Computed values

optB88-vdW predicts that orthorhombic Mn4Pt2CuAu (C222) has a density of electronic states g(E) within roughly 0.2 eV on either side of the Fermi level of 0.395 states/eV per atom, a spin polarization P close to the Fermi level of -3.81 % and a largest atomic spin magnetic moment of 3.729 μ_B. MS-PBEl gives monoclinic CrPt5 (Pm) a net spin moment of 0.00 Bohr magnetons per atom. PET-OMat-S (machine-learned potential) predicts that tetragonal ordered Ta0.5Nb0.5W3 (P4/mmm) has a lowest optical phonon frequency at Γ (imaginary shown as negative) of 127.0 1/cm. HSE06 hybrid DFT gives tetragonal BaCaCuZn4Ge3 (P-4m2) (-1.5% biaxial strain in the (001) plane) an atomic volume of 19.8 Å³/atom.